Simulation summary

* Y₂ZnO₄ (space group Fd3̄m): r2SCAN static dielectric constant 16.4
* Al₂AgLiSe₄ (space group I4̄): r2SCAN calculated smallest direct gap 2.704 eV
* NiCuHf₂ (space group Amm2), cell parameters taken from Hf₂PtNi: r2SCAN+rVV10 density of states within about 0.2 eV of the Fermi level 0.926 states/eV per atom, mean Fermi velocity 2.423 10⁵ m/s
* Ir3In2Al (space group P4/mmm), +3.6% biaxial strain in the (001) plane, other dimensions held: TM calculated band gap 0.00 eV
* Sn₂Si₂Ge (space group R3m), -2.4% axial strain along [0001] at fixed cross-section: r2SCAN mean distance to the nearest neighbour 2.482 Å, shortest distance from Ge to its first shell of neighbours 2.361 Å, longest distance from Ge to its first shell of neighbours 2.590 Å
* Y₂BaO₂ (space group I4/mmm): PBEsol bulk modulus 35 GPa
* LaKO₂ (space group R3̄m), at 5 GPa: r2SCAN calculated smallest direct gap 4.121 eV
* AuW₅ (space group Cmmm): PET-MAD-S 1.6 (machine-learned potential) (remark: without LO-TO splitting) highest zone-center phonon frequency 198 cm⁻¹
* Ni₃Nb₂Mg (space group P4/mmm), (001) in-plane biaxial strain of +1.6%, no out-of-plane cell relaxation: r2SCAN density of states within about 0.2 eV of the Fermi level 0.745 states/eV per atom, energy relative to the unstrained cell 7.674 meV/atom, mean in-plane stress, positive in tension 5.141 GPa
* BeZn5S4Se2 (space group P3m1): PBEsol lowest optical phonon at the zone centre (negative if imaginary) 39.98 cm⁻¹, mean electronic relative permittivity 6.306, long-wavelength refractive index (mean over directions) 2.511, birefringence (extraordinary less ordinary index) 0.015
* CdO (space group F-43m), at 6 GPa: r2SCAN (remark: doubtful: the gap is so narrow that the bands may be crossed or inverted) calculated band gap 0.03 eV [measured: CdO (Fm-3m): optical gap 2.29 eV (polycrystal, direct, Burstein-shifted, electron concentration 0.9 to 1.6e20 cm-3, photocurrent quantum yield spectra)]
* CuPdLaY (space group F4̄3m): HISS density of states within about 0.2 eV of the Fermi level 0.606 states/eV per atom, mean Fermi velocity 5.335 10⁵ m/s, shear modulus (Hill average) 21.00 GPa, Young's modulus (Hill average) 57.24 GPa, elastic constant C11 111.7 GPa, elastic constant C12 48.35 GPa